Calculated properties

With r²SCAN+rVV10, we obtain for SiH2Cl2 adsorbed on hydroxylated monoclinic ZrO2(-111), with 4.5 bridging OH per nm² (coverage 0.75 per nm², intact) (remark: at best metastable, as a reacted form is lower in r2SCAN+rVV10; a bond of the surface opens) a shortest bond from adsorbate Cl to surface Zr of 2.83 Å, a shortest bond from adsorbate H to surface Zr of 2.18 Å, a shortest bond from adsorbate Si to surface O of 1.79 Å, a shortest hydrogen bond (O-H···Cl, from the surface's H to the acceptor) of 2.31 Å, a largest change in Si-Cl bond length on adsorption of 0.326 Å and a largest change in Si-H bond length on adsorption of 0.104 Å.